Simulation summary

According to r²SCAN+D3(BJ), oxygen-site carbon (CO) (site 1 of 3) in tantalum pentoxide [Cmmm, No. 65] (substituted fraction x = 1/20) has a net spin magnetic moment per cell of 2 Bohr magnetons and a largest atomic spin magnetic moment of 1.089 Bohr magnetons.

At the optB88-vdW level, the (001) surface of CaPdAs2 [Cmcm] (9.3 Å film) shows a theoretical Eg of 0.00 eV.

According to r²SCAN, intermetallic AuSn₂Bi (11-20) [R-3m, No. 166] (6.4 Å thick) (remark: doubtful) has an average DOS within approximately ±0.2 eV of the Fermi level of 0.527 states/eV per atom.

According to HLE17, the (100) surface of MnZrS3 [P21/m] (13.9 Å film) has an average DOS within approximately ±0.2 eV of the Fermi level of 0.251 states/eV per atom, a spin polarization near the Fermi level of 36.42 % and a largest atomic spin magnetic moment of 4.480 Bohr magnetons.

According to HSE06, pilsenite (Bi₄Te₃) has a theoretical highest occupied to lowest unoccupied eigenvalue gap of 0.037 eV.

At the HSE06 level, mercury indium chloride (HgInCl) [I4/mmm, No. 139] shows an average DOS within approximately ±0.4 eV of the Fermi level of 0.069 states/eV per atom.

At the PBEsol level, LaRu₂GeSi (100) [I4mm, No. 107] (4.2 Å thick) shows an average DOS within approximately ±0.2 eV of the Fermi level of 0.858 states/eV per atom.

At the PET-MAD-S 1.6 (machine-learned potential) level, intermetallic Ca₂LaIr [Pnma, No. 62] shows a volume per atom of 30.0 Å³/atom.

At the PBEsol level, neutral palladium on the scandium site (PdSc) in scandium palladium telluride (Sc₂Pd₈Te) [P4/mmm, No. 123] (33-atom simulation cell) shows an average DOS within approximately ±0.4 eV of the Fermi level of 0.476 states/eV per atom.

At the HISS+SOC level, the (010) surface of yttrium scandium telluride (YScTe₃) [P2₁/m, No. 11] (6.3 Å thick) shows an IP of 5.56 eV.

According to rev-vdW-DF2, BeTlSbCl₆ [P3, No. 143] (remark: doubtful) has a direction-averaged hole mass mh (harmonic mean) of 2.175 m_0.

According to HSE06, the (100) surface of cesium gold germanide (Cs₃AuGe₄) [Pmmn, No. 59] (7.1 Å thick) has an electron affinity (EA) of 1.43 eV.

According to PBE0, Ba2LiAgHfS5 [P-1] has a theoretical Eg of 2.31 eV.

According to PBEsol, intermetallic Mn₂Fe₃Al₄ (10-10) [P-3m1, No. 164] (14.1 Å thick) has an average DOS within approximately ±0.2 eV of the Fermi level of 0.847 states/eV per atom, a spin polarization near the Fermi level of -19.13 % and a largest atomic spin magnetic moment of 3.333 Bohr magnetons.

According to PBEsol, intermetallic Mn₃Fe₃Ni₄ (110) [P4/mmm, No. 123] (3.5 Å thick) has a magnetic moment per atom of 2.30 μB/atom.

According to PBEsol, a neutral Si-on-Ir antisite in SrIrSi [P4/nmm] (24-atom cell, from the pure elements) has a formation energy E_f of 2.11 eV.

At the HSE06 level, La₆BiSb₃Te₂ [P-1, No. 2] shows an average DOS within approximately ±0.4 eV of the Fermi level of 0.304 states/eV per atom.

At the PET-MAD-S 1.6 (machine-learned potential) level, the (110) surface of RhPt5Pd4 [P4/mmm] (3.9 Å film) shows a surface energy per unit area of 2.04 J/m2.

At the HSE06 level, a neutral Al-on-As antisite in Nb4AlC2As [P-6m2] (32-atom cell) shows an average DOS within approximately ±0.4 eV of the Fermi level of 0.280 states/eV per atom.

According to HSE06, Mo₃GeSi₅ (010) [Imm2, No. 44] (19.3 Å thick) has an average DOS within approximately ±0.2 eV of the Fermi level of 0.213 states/eV per atom.

At the r²SCAN level, ruthenium-site silver (AgRu) in yttrium ruthenium iridium boride (YRuIrB₂) [I-4m2, No. 119] (substituted fraction x = 1/5) shows an average DOS within approximately ±0.4 eV of the Fermi level of 0.304 states/eV per atom.

At the r²SCAN level, a neutral carbon vacancy (Vac_C) (next to 6 V) in titanium vanadium indium carbide (TiVInC) [P-3m1, No. 164] (32-atom simulation cell) shows an average DOS within approximately ±0.4 eV of the Fermi level of 0.473 states/eV per atom.

At the HSE06 level, intermetallic ZrTiCu (100) [P4/nmm, No. 129] (7.6 Å thick) shows a WF of 3.39 eV.

At the r²SCAN level, vanadium-site tantalum (Ta_V) in niobium vanadium oxide (Nb₂VO₆) [P4₂/mnm, No. 136] (substituted fraction x = 1/4) (remark: not the ground state) shows a lattice parameter along the a axis of 4.787 Å, a unit cell dimension c of 9.001 Å, an avg. dopant–NN distance (6 neighbors) of 1.997 Å and a change in average atomic volume of 0.148 %.